First-principles data

With r2SCAN, we obtain for K3OsN3 in Cmcm a volume of 22 Å³/atom.